formula & symmetry & method & result \\
\hline
HfGeO4 & I41/amd & SevenNet-l3i5 (machine-learned potential) & C44 83.86 GPa; ω$_{max}$(Γ) of the simulation cell 866.7 cm^-1; Poisson's ratio (Hill) 0.311; longitudinal acoustic velocity (polycrystalline average) 6.587 km s⁻¹; speed of sound (shear waves, polycrystal) 3.450 km s⁻¹; Θ$_{D}$ (elastic) 504.3 K \\
Al$_{4}$PAs$_{2}$Sb & No. 160 & PET-OMAD-S (machine-learned potential) & C44 29.78 GPa; Poisson's ratio (Hill) 0.286; empirical-model Hv 4.859 GPa; longitudinal acoustic velocity (polycrystalline average) 5.463 km s⁻¹; speed of sound (shear waves, polycrystal) 2.988 km s⁻¹; Θ$_{D}$ (elastic) 345.6 K \\
La$_{4}$CuAl & No. 123 & DFT (PBEsol) & C44 22.01 GPa; Poisson's ratio (Hill) 0.273; longitudinal acoustic velocity (polycrystalline average) 2.955 km s⁻¹; speed of sound (shear waves, polycrystal) 1.652 km s⁻¹; Θ$_{D}$ (elastic) 182.2 K \\
TiVMoCo & No. 216 & DFT (PBEsol) & C44 80.20 GPa; Drude plasma energy ħω_p averaged over directions 3.228 eV; ⟨ρλ⟩ (orientational average) 17.28 10⁻¹⁶ Ω m²; Poisson's ratio (Hill) 0.300; longitudinal acoustic velocity (polycrystalline average) 6.624 km s⁻¹; speed of sound (shear waves, polycrystal) 3.541 km s⁻¹ \\
Ta$_{2}$VAlN$_{2}$ & No. 129 & PET-MAD-S 1.6 (machine-learned potential) & C44 116.0 GPa; Poisson's ratio (Hill) 0.288; longitudinal acoustic velocity (polycrystalline average) 6.053 km s⁻¹; speed of sound (shear waves, polycrystal) 3.304 km s⁻¹; Θ$_{D}$ (elastic) 482.0 K \\
BeCdSi2As4 & I-4 & PET-OMAD-S (machine-learned potential) & C44 51.84 GPa; Poisson's ratio (Hill) 0.265; longitudinal acoustic velocity (polycrystalline average) 5.145 km s⁻¹; speed of sound (shear waves, polycrystal) 2.910 km s⁻¹; Θ$_{D}$ (elastic) 348.3 K \\
YTiHfIr$_{2}$ & No. 119 & PET-OMat-S (machine-learned potential) & C44 23.64 GPa; Poisson's ratio (Hill) 0.394; longitudinal acoustic velocity (polycrystalline average) 4.011 km s⁻¹; speed of sound (shear waves, polycrystal) 1.675 km s⁻¹; Θ$_{D}$ (elastic) 205.5 K \\
SnSi$_{5}$C$_{4}$Ge$_{2}$ & No. 156 & SevenNet-0 (machine-learned potential) & C44 41.92 GPa; Poisson's ratio (Hill) 0.323; empirical-model Hv 7.391 GPa \\
CaLaAsTe & No. 160 & PET-OMAD-S (machine-learned potential) & C44 34.45 GPa; Poisson's ratio (Hill) 0.268; longitudinal acoustic velocity (polycrystalline average) 3.745 km s⁻¹; speed of sound (shear waves, polycrystal) 2.108 km s⁻¹; Θ$_{D}$ (elastic) 224.4 K \\
CsGeP & No. 156 & PET-OMat-S+D3(BJ) (machine-learned potential) & C44 23.36 GPa; Poisson's ratio (Hill) 0.240; longitudinal acoustic velocity (polycrystalline average) 3.597 km s⁻¹; speed of sound (shear waves, polycrystal) 2.103 km s⁻¹; Θ$_{D}$ (elastic) 227.3 K \\
Ba2MgAl7 & P-4m2 & DFT (PBEsol) & C44 46.16 GPa; Poisson's ratio (Hill) 0.205; longitudinal acoustic velocity (polycrystalline average) 5.479 km s⁻¹; speed of sound (shear waves, polycrystal) 3.336 km s⁻¹; Θ$_{D}$ (elastic) 382.3 K \\
BaAlIn$_{3}$ & No. 107 & PET-OMAD-S (machine-learned potential) & C44 19.74 GPa; Poisson's ratio (Hill) 0.316; longitudinal acoustic velocity (polycrystalline average) 3.207 km s⁻¹; speed of sound (shear waves, polycrystal) 1.664 km s⁻¹; Θ$_{D}$ (elastic) 183.9 K \\
Sn$_{5}$Se$_{4}$Te & No. 166 & PET-MAD-S 1.6 (machine-learned potential) & C44 37.35 GPa; Poisson's ratio (Hill) 0.278; longitudinal acoustic velocity (polycrystalline average) 3.610 km s⁻¹; speed of sound (shear waves, polycrystal) 2.001 km s⁻¹; Θ$_{D}$ (elastic) 217.5 K \\
MgScPtAu & No. 216 & DFT (LDA) & C44 62.44 GPa; Poisson's ratio (Hill) 0.363; longitudinal acoustic velocity (polycrystalline average) 4.076 km s⁻¹; speed of sound (shear waves, polycrystal) 1.892 km s⁻¹; Θ$_{D}$ (elastic) 248.0 K \\
chalcopyrite MgSnP$_{2}$ & - & DFT (PBEsol) & C44 36.84 GPa; ω$_{max}$(Γ) of the simulation cell 359.9 cm^-1; Poisson's ratio (Hill) 0.313; longitudinal acoustic velocity (polycrystalline average) 5.271 km s⁻¹; speed of sound (shear waves, polycrystal) 2.748 km s⁻¹; Θ$_{D}$ (elastic) 313.9 K \\
AsSCl & P3m1 & PET-MAD-S 1.6+D3(BJ) (machine-learned potential) & C44 10.18 GPa; Poisson's ratio (Hill) 0.252 \\